DFT results

| Compound | Symmetry | Case | Method | Remark | Result |
|---|---|---|---|---|---|
| Cu<sub>4</sub>PbBa<sub>3</sub>Te<sub>8</sub> | I4mm | - | MACE-MPA-0 (machine-learned potential) | - | volume per atom 31.4 Å^3/atom |
| Zn<sub>5</sub>SSe<sub>2</sub>Te<sub>2</sub> | Cm | (010) facet, 6.1 Å film | SOGGA | - | ionization potential 5.46 eV |
| VP2O7 | P21 | - | HSEsol | - | calculated energy separation between the highest filled and lowest empty states 2.667 eV; maximum local spin moment 0.847 Bohr magnetons |
| HgLiRb<sub>2</sub>F<sub>6</sub> | Fm-3m | - | r2SCAN-L | - | calculated E<sub>gap</sub> 0.00 eV |
| Mg<sub>4</sub>Ca<sub>3</sub>Ge<sub>4</sub> | C2/m | neutral Mg vacancy defect (Vac<sub>Mg</sub>), 33-atom cell | DFT-LDA | - | DOS near E<sub>F</sub> (about ±0.4 eV) 0.243 states/eV per atom |
| L12 Ni<sub>3</sub>Mn | - | W at the Mn position (W<sub>Mn</sub>), 1 in 8 | r²SCAN | doubtful | substitution energy E<sub>sub</sub> 0.74 eV |
| SnCu<sub>3</sub> | - | film with its surfaces parallel to the (0001) planes, about 8 Å thick, with Sb for the outermost Sn | AM05 | - | WF 4.32 eV |
| Y4Ag2ZnAl | R-3m | (10-10) surface, 7.3 Å film | r2SCAN+SOC | - | WF 3.28 eV |
| AuCu<sub>2</sub>La | Cmcm | - | r²SCAN | - | enthalpy of formation -0.33 eV atom⁻¹ |
| MgNaRbO<sub>2</sub> | - | film with its surfaces parallel to the (001) planes, about 9 Å thick (on the ordered crystal's own axes), with Tl for the outermost Rb | MVS | - | ionization potential 4.31 eV |
| NiIrY<sub>2</sub> | P4/mmm | neutral Ir on the Y site (Ir<sub>Y</sub>), 32-atom cell, from the pure elements | DFT-LDA | doubtful: it includes the strain energy of another functional's geometry | formation enthalpy 2.95 eV |
| SnInAg<sub>5</sub> | P4/mmm | Sb at the Sn position (Sb<sub>Sn</sub>), 1 in 4 | r²SCAN | doubtful | substitution energy E<sub>sub</sub> -0.11 eV |
| Bi<sub>2</sub>Zn<sub>2</sub>Ba | P-3m1 | - | GGA-PBEsol | - | enthalpy of formation -0.34 eV atom⁻¹ |
| Zn<sub>2</sub>Cd<sub>4</sub>STe<sub>5</sub> | P1 | - | DD-RSH-CAM | - | calculated largest energy gap near the Fermi level 1.746 eV; calculated energy separation between the highest filled and lowest empty states 1.746 eV |
| In2Al2PAs3 | Amm2 | Sn substituting for As (site 1 of 2), 1 in 12 | HSE | doubtful: it includes the strain energy of another functional's geometry | substitution energy E<sub>sub</sub> 2.29 eV |
| SnInSr<sub>2</sub> | P2<sub>1</sub>/m | (100) facet, 18.7 Å film | HSE | doubtful: it includes the strain energy of another functional's geometry | surface energy σ 0.67 J/m² |